DFT results

hydroxyl-terminated α-Al2O3(0001) at a bridging OH coverage of 15.3 nm⁻², intact adsorbed BCl3, areal coverage of 0.73 per square nanometer
functional: r²SCAN on r²SCAN+rVV10 geometries
remark: a bond of the surface opens
change in the vacuum energy level from the adsorbate-free to the adsorbate-covered surface: 1.22 eV

am-SiO2 with a surface OH concentration of 4.1 per nm², adsorbed product of the step O-H* + SiMe3Cl → O-SiMe3* + HCl, areal coverage of 0.69 per square nanometer
functional: r²SCAN on r²SCAN+rVV10 geometries
remark: one small patch, and a learned potential made the glass; the surface is metastable, as it has a lower form; the product may have lower forms
change in the vacuum energy level from the adsorbate-free to the adsorbate-covered surface: -0.09 eV

hydroxylated monoclinic HfO2(-111), with 2.3 terminal OH and 2.3 bridging OH per nm², reacted ZrCl4 (split into Cl3Zr (on Hf and O) and Cl (on Hf)), coverage 0.76 per nm²
functional: r²SCAN on r²SCAN+rVV10 geometries
remark: other products may be lower
change in the vacuum energy level from the adsorbate-free to the adsorbate-covered surface: 0.89 eV